DFT results

When C3H6Cl4CuN2O (P21/c) is calculated with r2SCAN+rVV10, the G is 6.7 GPa, the tensile modulus is 17.8 GPa, the negative ratio of transverse to axial strain is 0.34, the mass density is 2.22 g/cm^3, the incompressibility K is 17.7 GPa and the Ranganathan–Ostoja-Starzewski anisotropy index is 2.2.
We ran DFT (r2SCAN) on Y₆Co₂Ge (Immm) and found that its G is 28.1 GPa, its tensile modulus is 72.3 GPa, its negative ratio of transverse to axial strain is 0.29, its mass density is 5.42 g/cm^3, its incompressibility K is 56.6 GPa and its Ranganathan–Ostoja-Starzewski anisotropy index is 0.20.
We ran DFT (r2SCAN) on LaRu₂PN (Cmcm) and found that its G is 71.9 GPa, its tensile modulus is 193 GPa, its negative ratio of transverse to axial strain is 0.34, its mass density is 8.43 g/cm^3, its incompressibility K is 198 GPa and its Ranganathan–Ostoja-Starzewski anisotropy index is 0.26.
When BaCoNiGe₂ (I4̄m2) is calculated with DFT (r2SCAN), the G is 33.6 GPa, the tensile modulus is 84.9 GPa, the negative ratio of transverse to axial strain is 0.26, the mass density is 6.56 g/cm^3, the incompressibility K is 58.7 GPa and the Ranganathan–Ostoja-Starzewski anisotropy index is 1.3.